SnCdPb<sub>2</sub>Te<sub>4</sub> (110) surface (P4mm), slab thickness = 15.8 Å by LDA (remark: doubtful: it includes the strain energy of another functional's geometry) => γ<sub>surf</sub> 0.26 J/m2
CuBSSe (Cc), (010) surface, 14.4 Å film by r²SCAN => γ<sub>surf</sub> 0.35 J/m2
Hf<sub>2</sub>PSe (11-20) surface (R3m), slab thickness = 5.4 Å by r²SCAN => γ<sub>surf</sub> 1.23 J/m2
YSeF (10-10) surface (P6<sub>3</sub>/mmc), slab thickness = 7.0 Å by r²SCAN => γ<sub>surf</sub> 0.84 J/m2
Mo<sub>2</sub>Ti<sub>3</sub>WC<sub>6</sub> (100) surface (C2/m), slab thickness = 13.7 Å by vdW-DF3-opt2 (remark: doubtful: it includes the strain energy of another functional's geometry) => γ<sub>surf</sub> 3.37 J/m2
Cu<sub>2</sub>CaS<sub>2</sub> (11-20) surface (P-3m1), slab thickness = 7.7 Å by GGA-PBEsol => γ<sub>surf</sub> 0.68 J/m2
Mn<sub>2</sub>NbZr (110) surface (Fm-3m), slab thickness = 6.5 Å by GGA-PBEsol => γ<sub>surf</sub> 2.46 J/m2
WTaN<sub>2</sub> (11-20) surface (P3m1), slab thickness = 6.0 Å by HSE (remark: doubtful: it includes the strain energy of another functional's geometry) => γ<sub>surf</sub> 1.09 J/m2
In<sub>3</sub>PtBa (100) surface (P4/nmm), slab thickness = 4.8 Å by r2SCAN+SOC (remark: doubtful: it includes the strain energy of another functional's geometry) => γ<sub>surf</sub> 0.69 J/m2
Ti2C (Pnma), (100) surface, 5.0 Å film by BEEF-vdW (remark: doubtful: it includes the strain energy of another functional's geometry) => γ<sub>surf</sub> 2.48 J/m2
ZnPd<sub>5</sub> (10-10) surface (P-62m), slab thickness = 4.1 Å by MS-B86bl (remark: doubtful: it includes the strain energy of another functional's geometry) => γ<sub>surf</sub> 1.70 J/m2
Zn<sub>3</sub>Pd<sub>2</sub>Ti (110) surface (P4mm), slab thickness = 9.0 Å by LDA (remark: doubtful: it includes the strain energy of another functional's geometry) => γ<sub>surf</sub> 1.78 J/m2
Pd<sub>2</sub>La<sub>3</sub>Si<sub>2</sub>N<sub>3</sub> (100) surface (I4/mmm), slab thickness = 7.7 Å by r²SCAN => γ<sub>surf</sub> 1.22 J/m2
InCo<sub>2</sub>Hf<sub>2</sub> (100) surface (P4/mbm), slab thickness = 10.6 Å by GGA-PBEsol => γ<sub>surf</sub> 1.98 J/m2
Sr<sub>6</sub>N<sub>2</sub>OF<sub>3</sub> (010) surface (C2/m), slab thickness = 5.6 Å by HSE (remark: doubtful: it includes the strain energy of another functional's geometry) => γ<sub>surf</sub> 0.92 J/m2
Ru2Co2NiAl5 (R-3m), (11-20) surface, 8.2 Å film by LDA (remark: doubtful: it includes the strain energy of another functional's geometry) => γ<sub>surf</sub> 2.55 J/m2